r2SCAN meta-GGA gives V6Ru5Pt [Immm] a saturation magnetic polarisation J_s of 0.47 T and a spin polarization P at the Fermi energy of 63 %. r2SCAN meta-GGA predicts that Sr3CdIrO6 [R-3c] has an absolute value of the spin moment μ_S at the Ir site (SOC included) of 0.07 μ_B and a total m_s (with SOC) of 0.15 μB per formula unit. r²SCAN with HSE06 band edges predicts that the F_O defect in monoclinic Ga₂BaGe₂O₈ [#14] (Wyckoff position 4e at (0.43, 0.19, 0.57)) has a PL peak position for radiative hole capture by the -1 charge state of 1.52 eV. r2SCAN meta-GGA gives monoclinic CrCsP₂S₇ [#5] (for T = 300 K) a κ_L,a of 1.4 W m-1 K-1, a κ_L,b of 0.80 W m-1 K-1 and a lattice thermal conductivity along [001] of 0.22 W m-1 K-1. r²SCAN+rVV10 gives monoclinic AuCuTe₄ [#13] an Au-site V_zz of 21.1 ×10²¹ V/m² and a quadrupole asymmetry parameter for gold of 0.28. r2SCAN meta-GGA predicts that orthorhombic AlNaP₂S₆ [#43] has a refractive index for light polarized along the a axis of 1.915, a refractive index for light polarized along the b axis of 2.037 and a refractive index for light polarized along the c axis of 2.226. r2SCAN meta-GGA predicts that hexagonal Pt₃SrGe₂ [#194] has a daylight transmission at 10 nm thickness of 35 %. HSE06 + spin-orbit coupling predicts that holes in Sr3AlHO4 [I4/mcm] has a maximum PF/τ at 600 K of 27 ×10¹⁰ W/(m K² s).